| Formula | Space group | System | observed | Theory | Calculated electronic band gap [eV] |
|---|---|---|---|---|---|
| PdIn | Pm-3m | +0.75% uniaxial strain along [111] | unstrained PdIn (B2, Pm-3m): band gap 0 eV (a metal, no gap) | WC | 0.0 |
| ZnHgO2 | C2/c, #15 | - | - | DD-PBE0 | 2.3 |
| RbLiS | P4/nmm | - | - | PBE0@PBE | 4.7 |
| Cs2LiInCl6 | P-3m1 | - | - | LDA | 3.4 |